Calculated properties

With r2SCAN, we obtain for recoil-free γ-ray resonance absorption by iridium-193 in Sc4RuIr2Sn in R-3m a quadrupole splitting (Ir) of -0.28 mm/s, a field gradient Vzz (Ir) of -1.81 ×10²¹ V/m² and a field gradient's asymmetry (Ir) of 0.00.

Calculations on CsK2IrO4 in I4/mmm with r2SCAN yield a field gradient's asymmetry (O) of 0.53.

Calculations on interstitial Ca in CaTi2O5 in Pbam (in the growth that favours it most) with r2SCAN with HSE06 band edges (remark: further charges may be stable) yield a formation energy with Fermi level in mid gap of 0.50 eV.

Calculations on Cd(OH)Cl in P63mc with r2SCAN+rVV10 yield a rms displacement at 298 K (Cd, c) of 0.183 Å, a rms displacement at 298 K (Cd, perpendicular to c) of 0.097 Å, a rms displacement at 298 K (O, c) of 0.110 Å, a rms displacement at 298 K (O, perpendicular to c) of 0.114 Å, a rms displacement at 298 K (H, c) of 0.128 Å and a rms displacement at 298 K (H, perpendicular to c) of 0.217 Å.

Calculations on Zn4InAs3 in R-3m with HSE06 + SOC yield a undoped Seebeck coefficient with scattering by density of states (300 K) of -2 μV/K, a undoped Seebeck coefficient with scattering by density of states (600 K) of -4 μV/K and a undoped Seebeck coefficient with scattering by density of states (900 K) of -5 μV/K.

With r2SCAN, we obtain for MoPt9Sn2 in P4/mmm a mean field temperature of 300 K and a Curie Weiss temperature of 300 K.

With r2SCAN, we obtain for Ta2IrB2 in Immm a quadrupole coupling size (Ir) of 164 MHz, a highest NQR line (Ir) of 86.0 MHz and a field gradient's asymmetry (B) of 0.07.

Calculations on MnFe4IrSi2 in P-4m2 with r2SCAN + SOC yield a magnetic anisotropy constant of 2.97 MJ/m³, a magnetic anisotropy energy of 0.35 meV per magnetic atom, a magnetic anisotropy field of 5.0 T, a magnetic hardness parameter of 1.29 and a bound on the energy product of 446 kJ/m³.

With HSE06, we obtain for vanadium on the W site in WN2 in Fd-3m (remark: further charges may be stable) a transition level above valence band (0/-1) of 0.42 eV and a transition level below conduction band (0/-1) of 0.95 eV.

With r2SCAN, we obtain for Ag2CdSiTeS3 in Cm a rms displacement along one axis at 298 K (Ag) of 0.186 Å, a rms displacement along one axis at 298 K (Cd) of 0.146 Å, a rms displacement along one axis at 298 K (Si) of 0.104 Å, a rms displacement along one axis at 298 K (Te) of 0.131 Å and a rms displacement along one axis at 298 K (S) of 0.126 Å.

Calculations on NiPt3Al in Cmcm with r2SCAN + SOC yield a magnetic anisotropy constant of 0.70 MJ/m³, a magnetic anisotropy energy of 0.31 meV per magnetic atom, a magnetic anisotropy field of 8.6 T, a magnetic hardness parameter of 4.58 and a bound on the energy product of 8 kJ/m³.

Calculations on recoil-free γ-ray resonance absorption by gold-197 in Pd4AuS in C2/c with r2SCAN yield a quadrupole splitting (Au) of 0.31 mm/s, a field gradient Vzz (Au) of 2.93 ×10²¹ V/m² and a field gradient's asymmetry (Au) of 0.05.

Calculations on FePt4Au in P4/mmm with r2SCAN + SOC yield a magnetic anisotropy constant of 3.88 MJ/m³, a magnetic anisotropy energy of 2.2 meV per magnetic atom, a magnetic anisotropy field of 18 T, a magnetic hardness parameter of 4.16 and a bound on the energy product of 56 kJ/m³.

Calculations on V_{Ag} in Ag2SnTeS2 in Imm2 with DD-RSH-CAM yield a transition level above valence band (0/-1) of 0.04 eV and a transition level below conduction band (0/-1) of 1.19 eV.

With r2SCAN+rVV10, we obtain for the 197Au Mössbauer spectrum of BaSrAuN in Cmcm a quadrupole splitting (Au) of -0.86 mm/s, a field gradient Vzz (Au) of -7.61 ×10²¹ V/m² and a field gradient's asymmetry (Au) of 0.64.

Calculations on Fr2CoCl6 in Fm-3m with r2SCAN+U+rVV10 yield an energy above hull of 71 meV/atom, a density of 4.44 g/cm³ and a formation energy with spin-orbit coupling of -1.350 eV/atom.

With r2SCAN, we obtain for ScZrAu in Pnma a field gradient Vzz (Au) of 9.30 ×10²¹ V/m², a field gradient's asymmetry (Au) of 0.89, a quadrupole coupling size (Au) of 123 MHz and a highest NQR line (Au) of 69.1 MHz.

With r2SCAN + SOC, we obtain for electron transport in Bi3SbTe6 in R-3m (remark: The undoped crystal's own electrons and holes change the coefficient by 10 μV/K or more up to 10¹⁹ per cm³ at 300 K, up to 10¹⁹ at 600 K and up to 10²⁰ at 900 K, and the second set's often at heavier doping and lower temperature too. Those values, of which some even have their sign reversed, hang on the gap, and on giving electrons and holes the same relaxation time. r2SCAN usually makes a gap too narrow. HSE06 gives these bands a gap of 0.12 eV) a Seebeck coefficient at 300 K (doping 1e+18 per cm³) of -4 μV/K.

With r2SCAN + SOC, we obtain for hexagonal MnNiGe an orbital moments (spins along c, Mn) of 0.013 μB, an orbital moments (spins along c, Ge) of 0.000 μB, an orbital moments (spins along a, Mn) of 0.010 μB and an orbital moments (spins along a, Ge) of 0.002 μB.

With r2SCAN with HSE06 band edges, we obtain for Ba on Mg's site in Ba2MgSi2O7 in C2/c (in the growth that favours it most) a formation energy with Fermi level in mid gap of 1.99 eV.

With r2SCAN+rVV10 shifted to the HSE06 gap, we obtain for Ca2SnTe3 in Immm a direct absorption at 589 nm of 26 per μm.

Calculations on TlGdS2 in R-3m with r2SCAN+rVV10 yield a vibrational free energy (200 K) of -7 meV/atom.

With r2SCAN + SOC, we obtain for CrCo2Ru in P4/mmm an orbital moments (spins along c, Ru) of 0.056 μB and an orbital moments (spins along a, Ru) of 0.058 μB.

With r2SCAN, we obtain for LiH2PO4 in Pna21 (T/K = 300) a lattice thermal conductivity of 3.4 W/(m K), an isotopically pure lattice thermal conductivity of 3.4 W/(m K), a lattice thermal conductivity in 100 nm grains of 2.5 W/(m K), a lattice thermal diffusivity of 1.6 mm²/s and a heat capacity weighted anharmonic linewidth percent of frequency of 2.2.